DFT results

* potassium copper telluride KCuTe (P6₃/mmc), (11-20) surface plane, film thickness 8.8 Å: hybrid DFT (HSE06) calculated minimum vertical band gap 2.506 eV